Hf(NEt2)4 adsorbed on hydroxylated monoclinic HfO2(-111), with 2.3 terminal OH and 2.3 bridging OH per nm², intact molecule, surface coverage 0.57 nm^-2 by r²SCAN+rVV10 (remark: at best metastable, as a reacted form is lower in r2SCAN+rVV10) -> shortest bond from adsorbate H to surface Hf 2.34 Å, shortest bond from adsorbate Hf to surface O 2.31 Å, shortest hydrogen bond (O-H···N, from the surface's H to the acceptor) 1.93 Å, largest change in Hf-N bond length on adsorption 0.079 Å, largest change in C-H bond length on adsorption 0.027 Å, largest change in C-N bond length on adsorption 0.018 Å
a-InGaZnO (In:Ga:Zn = 2:1:2), O vacancy (charge +1; the missing O was bonded to 1 In and 3 Zn; nearest metals In at 2.2 Å, Zn at 2.2 Å, Zn at 2.3 Å, Zn at 2.5 Å and Zn at 3.7 Å) by HSE06 on r²SCAN geometries (remark: not checked against measurements; a learned potential made the glass; it may ionize in a larger cell; this form is never the stable one in HSE06) -> standard deviation of the whole ESR pattern from In, Ga and H hyperfine splittings 529.7 mT, standard deviation of the whole ESR pattern from In, Ga and H hyperfine splittings (without the nucleus that adds most) 22.0 mT, participation ratio of the spin (as a share of a cell of about 160 atoms) 0.031
Ir(111) (clean surface), Si atom (in C3H9Si; bonded to 3 C, and to Ir of the surface) of reacted SiHMe3 (split into C3H9Si (on Ir) and H (on Ir)), coverage 0.98 × 10¹⁴ cm⁻² by PBEsol ΔSCF on r²SCAN+rVV10 geometries (remark: not checked against measurements; other products may be lower) -> core-level Si 2p3/2 binding-energy shift (relative to Si bonded to H and 3 C in gaseous SiHMe3, after adding the adsorbate-free surface's work function) -1.31 eV
bare W(110) slab, reaction Si2Cl6 → Si2Cl5* + Cl* at a full inhibitor layer of (dimethylamino)trimethylsilane (bound by SiMe3(NMe2) → SiC5H14N* + ½ H2; 2.0 per nm²), cell footprint 1.48 nm², gas pressure set to 10 Pa by transition-state theory on rev-vdW-DF2//r²SCAN+rVV10 (remark: not checked against measurements; from a constrained structure, not a true saddle; other bonds change too; the inhibitors move aside, over an unknown barrier; the rate leaves out the wait in a deeper state, so may be far too fast; the top may be a constrained point on the way into the layer; with estimated vibrations) -> log10 of the net rate per site in s⁻¹, ignoring competing reactions (250 °C) -10.4, log10 of the net rate per site in s⁻¹, ignoring competing reactions (400 °C) -8.3, log10 of the net rate per site in s⁻¹, ignoring competing reactions (550 °C) -6.9
initially bare Al(110), after adsorbing 26.7 H per nm², 0.90 nm² cell by r²SCAN+rVV10 (remark: a rebuilt layer, which a real surface needn't reach) -> mean Bader charge (added H bonded to 2 Al) -0.80 e, mean H-Al bond length (added H bonded to 2 Al) 1.775 Å
periodic stack of TiO2 and SnO2 (110) layers sharing one rutile lattice, period of 2 + 1 cation planes, zero-stress cell, P2/m symmetry, axes of the ideal rutile cell with a ≤ b, single domain, constant strain, T = 0 K by GGA-PBEsol (remark: the same calculation in r2SCAN+rVV10 missed its lab check; the rutile cell can't hold a distortion that may lower it; undoped rutile TiO2 comes out much too soft) -> mean static permittivity 141, static permittivity normal to the layers 36.1, static permittivity along a 29.2, static permittivity along b 27.5, static permittivity along c 366
CoCp2 adsorbed on Ru(0001), with a quarter layer of O in hcp hollows (2×2), coverage 0.99 per nm², intact by r²SCAN+rVV10 (remark: not checked against measurements) -> adsorption energy (negative if bound) -1.65 eV
an isolated pair of neutral Si and Sr atoms, lowest electronic state found, relative to the separate atoms by scalar-relativistic Hartree-Fock (remark: not checked against measurements) -> interaction energy (1.1 Å apart) 81.71 eV, interaction energy (1.2 Å apart) 55.60 eV, interaction energy (1.3 Å apart) 37.97 eV, interaction energy (1.4 Å apart) 26.24 eV, interaction energy (1.5 Å apart) 18.46 eV, interaction energy (1.6 Å apart) 13.27 eV
beta-silicon nitride, native silicon interstitial, charge -3, spin 1/2, about C3h symmetry, nucleus: N with 3 Si at 1.74 to 1.76 Å, 3.77 Å from the atom with the most spin, mean of 6 alike by PBEsol on HSE06 geometries -> isotropic ¹⁴N hyperfine coupling a 0.06 MHz, axial ¹⁴N hyperfine coupling b (A∥ = a + 2b) 0.24 MHz, quadrupole coupling eQVzz/h of ¹⁴N -2.29 MHz, net spin on the atom (in its Voronoi cell) 0.009 electrons
α-Al2O3 in R-3c, interstitial N, charge 0, spin 1/2, about C1 symmetry, nucleus: O with 1 N at 1.31 Å and 1 Al at 1.72 Å, 1.31 Å from the atom with the most spin by DD-PBE0 on HSE06 geometries -> isotropic ¹⁷O hyperfine coupling a -43.2 MHz, axial ¹⁷O hyperfine coupling b (A∥ = a + 2b) -69.0 MHz, quadrupole coupling eQVzz/h of ¹⁷O 11.2 MHz, net spin on the atom (in its Voronoi cell) 0.369 electrons
Mo(110) (clean surface), S atom (bonded to H and C, and to 2 Mo of the surface) of intact adsorbed HexSH, coverage 0.89 × 10¹⁴ cm⁻² by RPBE ΔSCF on r²SCAN+rVV10 geometries (remark: its lab check passed, but had no case like this; at best metastable, as a reacted form is lower) -> core-level S 2p3/2 binding energy (from the Fermi level, calibrated to one measured line) 164.02 eV
gas-phase reaction IrCp(cod) → IrCp + cod, cod: 1,5-cyclooctadiene by ωB97M(2)//PBE0-D3(BJ) (remark: not checked against measurements) -> bond dissociation enthalpy at 298 K 535.3 kJ/mol
Heusler Rh2CuSn, crystal structure from r2SCAN by r²SCAN + Boltzmann transport with a constant mean free path (remark: this method missed its lab check) -> ordinary weak-field Hall coefficient at 295 K (negative if electron-like) 4.26 ×10⁻¹⁰ m³/C
gas-phase reaction Si(SiMe3)F3 → SiF3 + SiMe3 by ωB97M(2)//PBE0-D3(BJ) -> bond dissociation enthalpy at 298 K 363.2 kJ/mol
NiCp(NO) adsorbed on Ni(111) by optB88-vdW//rev-vdW-DF2 (remark: the same calculation in rev-vdW-DF2 missed its lab check on binding energies) -> harmonic free energy of adsorption at 10 Pa (200 °C) -0.93 eV, harmonic free energy of adsorption at 10 Pa (300 °C) -0.66 eV, harmonic free energy of adsorption at 10 Pa (400 °C) -0.40 eV
trigonal yttrium oxyfluoride, yttrium-site sodium by DD-RSH-CAM (remark: this charge state isn't settled) -> distance from the Na atom to its nearest neighbour, F (charge +2) 2.15 Å, displacement of the Na atom from the lattice site (charge +2) 0.60 Å, distance from the Na atom to its nearest neighbour, F (charge +1) 2.16 Å, displacement of the Na atom from the lattice site (charge +1) 0.51 Å, distance from the Na atom to its nearest neighbour, O (charge 0) 2.14 Å, displacement of the Na atom from the lattice site (charge 0) 0.47 Å
interstitial H in amorphous In-Zn oxide (In:Zn = 1:1), mean over 7 sites with 3 In around the hydroxyl's O, Fermi level at the conduction band minimum, against ½H2 by HSE (remark: a learned potential made the glass; not checked against measurements) -> formation energy (charge +1) -1.04 eV
reaction Ti(N(CH3)2)4* → Ti(N(CH3)2)3* + N(CH3)2* on Si-terminated C54-TiSi2(111) by harmonic transition-state theory on rev-vdW-DF2 (remark: this method missed its lab check on barriers) -> log10 of the forward rate constant in s⁻¹ (200 °C) 9.8, log10 of the forward rate constant in s⁻¹ (300 °C) 10.4, log10 of the forward rate constant in s⁻¹ (400 °C) 10.8, log10 of the backward rate constant in s⁻¹ (300 °C, per site at unit coverages) 6.8, log10 of the reaction probability per collision from the gas (300 °C) 0.0
the Σ75 (7-51)[11-2] symmetric tilt grain boundary in fcc Au by PBEsol with spin–orbit coupling + Landauer transport (remark: the same calculation in r2SCAN missed its lab check; may include another fault beside the boundary; a lower structure may exist; may depend on the cell's size; the boundary is a wide layer; the boundary changed form in its last relaxation) -> specific resistance 0.0986 fΩ m², mean electron reflection probability 8.07 %, Landauer conductance per area 0.8189 ×10¹⁵ S/m²
Rh (fcc) sigma-9 (114)[1-10] symmetric tilt boundary containing Cu, area per solute atom of 1.23 nm² by GGA-PBEsol (remark: the same calculation in r2SCAN missed its lab check) -> segregation energy from a substitutional site in bulk Rh (negative if bound) (most stable site) -0.26 eV
tetragonal (P42/nmc) ZrO2 with Al on 6.25% of the cation sites and compensating vacancies on 1.56% of the O sites, with the dopants filling adjacent cation planes in turn, normal to the polar phase's b axis, stress-free, Zr30Al2O63 cell by r²SCAN (remark: the same calculation in r2SCAN+rVV10 missed its lab check) -> mean static permittivity (at fixed strain) 38.1, lowest principal static permittivity (at fixed strain) 23.7, middle principal static permittivity (at fixed strain) 44.3, highest principal static permittivity (at fixed strain) 46.2
bare monoclinic ZrO2(-111), C atom (in C5H7O2; bonded to O and 2 C; one of 2 alike) of reacted acetylacetone (enol) (split into C5H7O2 (on Zr) and H (on O)), coverage 0.75 per nm² by r²SCAN ΔSCF on r²SCAN+rVV10 geometries (remark: its lab check passed, but had no case like this; other products may be lower) -> core-level C 1s binding energy (from the vacuum level of the adsorbate-free surface, calibrated to one measured line) 292.15 eV
a-InGaZnO (In:Ga:Zn = 3:1:2), O atom (bonded to 3 In and 1 Ga; 3.97 Å from the defect) at an O vacancy (charge 0; the missing O was bonded to 3 In and 1 Zn; nearest metals Zn at 1.6 Å, In at 1.9 Å, In at 2.5 Å, In at 2.9 Å and In at 3.1 Å) by r²SCAN (remark: not checked against measurements; a learned potential made the glass; it may ionize in a larger cell; with the core hole its sign may differ) -> initial-state O 1s binding-energy shift (relative to its element's mean in the defect-free film) 0.53 eV, initial-state O 1s binding-energy shift (relative to the same atom without the defect) 0.02 eV
hexagonal germania, germanium-site zirconium by DD-RSH-CAM (remark: a charge may not be stable) -> zero phonon line (electron capture at charge +1) 6.37 eV, relaxation energy (electron capture at charge +1) 2.60 eV, mean phonon energy (electron capture at charge +1) 45 meV, lower bound on the Huang Rhys factor (electron capture at charge +1) 58.1, classical barrier to nonradiative capture (electron capture at charge +1) 1.37 eV, emission peak if radiative (electron capture at charge +1) 3.77 eV